DFT results

r2SCAN+D3(BJ) gives ordered Na2S0.5Se0.5 (P4/mmm, no. 123) a theoretical direct band gap of 2.888 eV. rev-vdW-DF2 gives Ge4SSeTe2 (Pm) a theoretical direct band gap of 0.462 eV.